Crystal; Space group; System; Method; ΔV/V_0 [%]
AlGa2P2Sb; I-4m2; under an applied pressure of 4.5 GPa; r2SCAN meta-GGA; -5.194
FeInRh2; P4/mmm; under an applied pressure of 9 GPa; r2SCAN meta-GGA; -4.269
phosphorus pentafluoride; P63/mmc; under an applied pressure of 0.5 GPa; HSE06+D3; -4.301
kesterite silver zinc tin sulfide; -; under an applied pressure of 8 GPa; HSE06 hybrid DFT; -10.21
hcp rhodium; -; under an applied pressure of 12 GPa; r2SCAN meta-GGA; -3.811
magnesium telluride; R3m; under an applied pressure of 1.5 GPa; r2SCAN meta-GGA; -3.698
AlHf4N4; I4/m; under an applied pressure of 16 GPa; r2SCAN meta-GGA; -6.246
ordered Ge0.5Si3.5C; R3m; under an applied pressure of 4 GPa; r2SCAN meta-GGA; -3.416